Simulation summary

- MnS (R-3m, #166), nitrogen replacing sulfur, site fraction 1/14: MACE-MPA-0 (machine-learned potential) substitution energy 1.51 eV
- Al2NP (R-3m), Si substituting for N, 1 in 7: r2SCAN meta-GGA (remark: doubtful: it includes the strain energy of another functional's geometry) substitution energy 2.43 eV
- TaNbN2 (Pmm2), C substituting for N (next to 4 Nb and 2 Ta), 1 in 16: PW91 (remark: doubtful: it includes the strain energy of another functional's geometry) substitution energy 1.96 eV
- Ga2PAs (R3m), Si substituting for As (site 1 of 2), 1 in 8: DFT (PBEsol) substitution energy 1.27 eV